DFT results

When a C atom occupying an O lattice site complexed with a Nb atom occupying a Zr lattice site in monoclinic zirconium(IV) oxide in P21/c (charge -2, spin 1/2, on the O site with 4 Zr at a mean 2.21 Å, about C1 symmetry, nucleus: Zr with 6 O at 2.08 to 2.30 Å and 1 C at 2.15 Å, 3.3 Å from the atom with the most spin) is calculated with PBEsol on HSE06 geometries, the ∫(ρ↑ − ρ↓) dV over the atom's Voronoi cell is 0.002 electrons. We ran r2SCAN on Ta-site Cu at the (10-12) twin boundary in TaN (WC structure type) (Ta substitutional site, 2.3 Å off the boundary plane, 1 solute/0.69 nm²) (remark: not checked against measurements) and found that its E_seg relative to a substitutional site in bulk TaN (negative if bound) is -0.26 eV.